Task: estimate the r2SCAN meta-GGA result for HfZr3Ga2 [Fmm2].
Answer: shear modulus G 62.5 GPa, tensile modulus 159 GPa, lateral contraction ratio ν 0.27, ρ$_{calc}$ 8.12 g cm⁻³, bulk modulus −V(∂P/∂V) 115 GPa and universal elastic anisotropy index 0.46

Task: estimate the r2SCAN+rVV10 result for As1 Br6 Cu1 Tl1 [C2].
Answer: V/N 30.3 A^3/atom

Q: What does r2SCAN meta-GGA give for B2 Mg2 Rh5 W1 [P4/mbm]?
A: The mean atoms-in-molecules (AIM) basin volume for Mg is 5.4 Å^3, the mean atoms-in-molecules (AIM) basin volume for W is 14.8 Å^3, the mean atoms-in-molecules (AIM) basin volume for Rh is 18.2 Å^3 and the mean atoms-in-molecules (AIM) basin volume for B is 7.3 Å^3.

Task: estimate the r2SCAN shifted to the HSE06 gap result for C2 Cu1 O6 Sr1 [P$\bar{1}$].
Answer: static index of refraction (electronic only) 1.69, ε$_{∞}$ 2.86, refractive index n (λ = 589 nm) 1.72, double refraction at long wavelengths 0.242, optical anisotropy Δn (589 nm) 0.266 and constringence 36

Task: estimate the r2SCAN+rVV10 result for Ba2 Mg1 P2 [Ibam].
Answer: unsigned quadrupole coupling constant (QCC) of Mg 2.11 MHz, highest NQR transition frequency for Mg 0.558 MHz, EFG V$_{zz}$ (P) 0.95 ×10²¹ V/m² and (V$_{xx}$ − V$_{yy}$)/V$_{zz}$ at the P site 0.99

Q: What does r2SCAN meta-GGA give for Ca1 Cu1 Sn4 [Cmcm] (remark: metallic, and in good metals electrons carry most of the heat)?
A: The B/G is 3.13, the compressional wave velocity is 3.47 km s⁻¹, the shear wave velocity is 1.64 km s⁻¹, the average elastic wave velocity v$_{m}$ is 1.85 km s⁻¹, the θ$_{D}$ is 188 K and the minimum lattice thermal conductivity is 0.44 W/mK.

Task: estimate the r2SCAN meta-GGA result for Ge3 Ir1 Sc3 [Cmcm].
Answer: 3d-projected electron count per Sc site in the occupied bands 1.9, occupied Sc 3d band center relative to the Fermi level -2.01 eV, 5d-projected electron count per Ir site in the occupied bands 8.1, occupied Ir 5d band center relative to the Fermi level -3.15 eV, 4s-projected electron count per Ge site in the occupied bands 1.3 and occupied Ge 4s band center relative to the Fermi level -9.42 eV

Task: estimate the r2SCAN meta-GGA result for Sr2RuTaO6 [Fm-3m].
Answer: EFG V$_{zz}$ (Sr) 0.00 ×10²¹ V/m², EFG V$_{zz}$ (Ru) 0.00 ×10²¹ V/m², EFG V$_{zz}$ (Ta) 0.00 ×10²¹ V/m², EFG V$_{zz}$ (O) 4.60 ×10²¹ V/m², (V$_{xx}$ − V$_{yy}$)/V$_{zz}$ at the O site 0.00 and unsigned quadrupole coupling constant (QCC) of O 2.85 MHz

Task: estimate the r2SCAN meta-GGA result for V3W [P4/mmm].
Answer: ρλ along the worst axis 7.90 ×10⁻¹⁶ Ω m²

Task: estimate the r2SCAN+rVV10 shifted to the HSE06 gap result for As2 In1 Na1 Sr1 [C2/m].
Answer: calculated absorption onset energy minus bandgap 0.20 eV, lowest photon energy with direct absorption coefficient α$_{dir}$ ≥ 10 μm⁻¹ 2.23 eV, direct contribution to the absorption coefficient at 589 nm 8.4 per μm and ideal PCE at 0.5 μm absorber thickness (direct transitions only) 24.2 %

Task: estimate the r2SCAN meta-GGA result for Zn2GeSiN4 [I-42m].
Answer: r2SCAN gap without SOC 2.22 eV

Q: What does r2SCAN+U+rVV10 give for Na2Mn3Br6Cl2 [R-3m]?
A: The formation enthalpy is -1.49 eV/atom.

In the lab, Ba3 Ga2 N4 (orthorhombic, Pnna) shows a density of 6.148 g/cm³ (calculated from X-ray cell).
Task: estimate the r2SCAN meta-GGA result for Ba3 Ga2 N4 [C2/c].
Answer: shear modulus G 37.0 GPa, tensile modulus 95.6 GPa, lateral contraction ratio ν 0.29, ρ$_{calc}$ 6.24 g cm⁻³, bulk modulus −V(∂P/∂V) 76.0 GPa and universal elastic anisotropy index 0.85

Q: What does r2SCAN meta-GGA give for C4 Mo1 Nb1 Zr2 [R3m]?
A: The spectral width of the indefinite-permittivity range is 0.00 eV and the interband ε$_{2}$ averaged over 800–2500 nm is 38.

Task: estimate the HSE06 hybrid DFT result for Co2 Pt9 Zn1 [P4/mmm].
Answer: calculated band-gap energy 0.00 eV

Task: estimate the r2SCAN meta-GGA result for Gd2HfS5 [Pnma].
Answer: mean atoms-in-molecules (AIM) basin volume for Gd 16.2 Å^3, mean atoms-in-molecules (AIM) basin volume for Hf 12.2 Å^3 and mean atoms-in-molecules (AIM) basin volume for S 24.0 Å^3

Task: estimate the r2SCAN meta-GGA result for Ga9 Sc2 Zn1 [P4/mmm].
Answer: spectral width of the indefinite-permittivity range 0.00 eV and interband ε$_{2}$ averaged over 800–2500 nm 81

Experimentally, Cd4GeS6 (Cc) has a density of 4.67 g/cm³ (monoclinic, calculated from X-ray cell).
Q: What does r2SCAN meta-GGA give for cadmium thiogermanate [Cc]?
A: The shear modulus G is 18.9 GPa, the tensile modulus is 49.0 GPa, the lateral contraction ratio ν is 0.30, the ρ$_{calc}$ is 4.53 g cm⁻³, the bulk modulus −V(∂P/∂V) is 40.2 GPa and the universal elastic anisotropy index is 0.06.

Q: What does r2SCAN meta-GGA give for Mn1 Rh4 Zn5 [C2/m]?
A: The unscreened plasma frequency is 3.66 eV, the rms band velocity at the Fermi level is 5.73 ×10⁵ m/s, the ρ·λ is 22.0 ×10⁻¹⁶ Ω m², the lowest free-carrier plasma energy is 3.31 eV, the highest plasma frequency ω$_{p}$ in any direction is 4.06 eV and the best-axis ρλ is 18.6 ×10⁻¹⁶ Ω m².

Task: estimate the r2SCAN+rVV10 result for C11H8AuCl2N [Cc].
Answer: calculated minimum direct band gap 2.69 eV and calculated band gap with SOC 2.70 eV

Task: estimate the HSE06 hybrid DFT result for O9 Ra3 Ta2 Ti1 [P$\bar{1}$].
Answer: calculated band-gap energy 0.70 eV

Q: What does HSE06 hybrid DFT give for Sb6 Sc1 Y5 [C2/m]?
A: The calculated band-gap energy is 0.00 eV.

Q: What does r2SCAN+rVV10 give for Ba2 Bi1 Te1 [Cmcm]?
A: The Ba 5d partial density of states at the Fermi level per eV per Ba atom is 0.061, the Bi 6s partial density of states at the Fermi level per eV per Bi atom is 0.010, the Bi 6p partial density of states at the Fermi level per eV per Bi atom is 0.23, the Te 5s partial density of states at the Fermi level per eV per Te atom is 0.001 and the Te 5p partial density of states at the Fermi level per eV per Te atom is 0.007.

Task: estimate the r2SCAN meta-GGA result for Fe3 Ni1 Ti4 [Pmmm].
Answer: EFG V$_{zz}$ (Ni) -0.41 ×10²¹ V/m², (V$_{xx}$ − V$_{yy}$)/V$_{zz}$ at the Ni site 0.73, unsigned quadrupole coupling constant (QCC) of Ni 1.60 MHz and highest NQR transition frequency for Ni 0.871 MHz

Task: estimate the r2SCAN meta-GGA result for Co4 Ti3 Zn1 [R$\bar{3}$m].
Answer: V/N 12.7 A^3/atom

Q: What does r2SCAN meta-GGA give for B4 Gd2 O9 [P$\bar{1}$]?
A: The elastic stiffness constant C$_{44}$ is 96.6 GPa, the elastic stiffness constant C$_{55}$ is 83.8 GPa, the elastic stiffness constant C$_{66}$ is 91.2 GPa, the elastic stiffness constant C$_{14}$ is -26.2 GPa, the elastic stiffness constant C$_{15}$ is -21.2 GPa and the elastic stiffness constant C$_{16}$ is 11.8 GPa.

Task: estimate the r2SCAN meta-GGA result for Ac1 Li1 Pt2 Sn2 [P$\bar{3}$m1].
Answer: mean atoms-in-molecules (AIM) basin volume for Li 3.6 Å^3, mean atoms-in-molecules (AIM) basin volume for Ac 26.0 Å^3, mean atoms-in-molecules (AIM) basin volume for Pt 29.8 Å^3 and mean atoms-in-molecules (AIM) basin volume for Sn 22.9 Å^3

Task: estimate the r2SCAN meta-GGA result for Ga3 Ti4 W1 [I4/mmm].
Answer: interband ε$_{2}$ averaged over 800–2500 nm 28

Q: What does r2SCAN meta-GGA give for Ga2 Ni6 Tm3 [Im$\bar{3}$m]?
A: The mean atoms-in-molecules (AIM) charge on Tm is 1.34 e, the mean atoms-in-molecules (AIM) charge on Ni is -0.57 e and the mean atoms-in-molecules (AIM) charge on Ga is -0.29 e.

Task: estimate the r2SCAN meta-GGA result for Ag5 O10 P2 [P$\bar{1}$].
Answer: B$_{0}$ 59 GPa

Q: What does r2SCAN meta-GGA give for B2 Mg1 Ru2 [P4/mbm]?
A: The unscreened plasma energy of the conduction electrons is 3.18 eV, the minimum unscreened ħω_p over polarizations is 2.65 eV, the energy of the lowest-lying plasmon is 15.89 eV, the solar absorptance at zero transmittance is 47 %, the VLT (10 nm film) is 30 % and the spectral width of the indefinite-permittivity range is 0.21 eV.

Task: estimate the r2SCAN+rVV10 result for C18H13NO [C2/c].
Answer: average electron effective mass 3.10 m_0